Computed values

RuW$_2$Mo$_3$ (P4/mmm, #123) | SevenNet-0 (machine-learned potential) | ΔE$_f$: -0.04 eV atom⁻¹
PbMg$_2$SiPAs$_3$ (P1, #1) | LDA (remark: doubtful: it includes the strain energy of another functional's geometry) | ΔE$_f$: -0.22 eV atom⁻¹
Au$_2$MgO$_4$ (I4$_1$/a, #88) | GGA-PBEsol | ΔE$_f$: -0.92 eV atom⁻¹
Cs3NaMoWO8 (P3m1) | rSCAN (remark: doubtful: it includes the strain energy of another functional's geometry) | ΔE$_f$: -2.31 eV atom⁻¹
ZnCd3As4O14 (C2) | HSE | ΔE$_f$: -1.34 eV atom⁻¹
Sn$_4$Fe (I4/mmm, #139) | GGA-PBEsol | ΔE$_f$: -0.01 eV atom⁻¹
Sc2SnAs (R-3m) | HSE (remark: doubtful: it includes the strain energy of another functional's geometry) | ΔE$_f$: -1.09 eV atom⁻¹
GaHgF$_4$ (P$\bar{1}$, #2) | HSE06+D3(BJ) | ΔE$_f$: -2.21 eV atom⁻¹
Ge$_3$Si$_7$ (R3m, #160) | MACE-MPA-0 (machine-learned potential) | ΔE$_f$: 0.01 eV atom⁻¹
K3Ca2F7 (I4/mmm) | rVV10 (remark: doubtful: it includes the strain energy of another functional's geometry) | ΔE$_f$: -3.47 eV atom⁻¹
Ba4Zn (I4/m) | r2SCAN+SOC (remark: doubtful: it includes the strain energy of another functional's geometry) | ΔE$_f$: -0.08 eV atom⁻¹
SrP4 (P21/c) | PET-OMAD-S (machine-learned potential) | ΔE$_f$: -0.47 eV atom⁻¹
Cd$_3$Mg$_2$O$_5$ (I4/mmm, #139) | MACE-MPA-0 (machine-learned potential) | ΔE$_f$: -1.72 eV atom⁻¹
Nb5Bi (Cmmm) | HSE | ΔE$_f$: -0.04 eV atom⁻¹
Zn$_3$PbSe$_3$Te (P3m1, #156) | HSE (remark: doubtful: it includes the strain energy of another functional's geometry) | ΔE$_f$: -0.64 eV atom⁻¹
Si$_3$GeSn$_2$ (P3m1, #156) | r2SCAN-L | ΔE$_f$: 0.13 eV atom⁻¹